First-principles data

Formula; Symmetry; Case; Theory; Substitution energy [eV]
Hf2Zn; I4/mmm, no. 139; tantalum replacing hafnium (Ta_Hf), on 1 of 18 sublattice sites; PET-OMat-S (machine-learned potential); 0.60